DFT-PBE gives Al8Sc3Si in #123 a formation energy of -0.42 eV/atom.